Computed values

We ran PBEsol+DMFT on Cu$_2$OSe (space group I$\bar{4}$2d) and found that its largest screened d-shell local moment in the paramagnetic phase is 0.013 μ_B, its maximum instantaneous local moment of a d shell is 0.401 μ_B and its ratio of the quasiparticle effective mass to the band mass is 1.007. When CdMnCl$_2$ (space group C2/m) is calculated with PBEsol+DMFT, the largest screened d-shell local moment in the paramagnetic phase is 4.850 μ_B and the maximum instantaneous local moment of a d shell is 4.865 μ_B.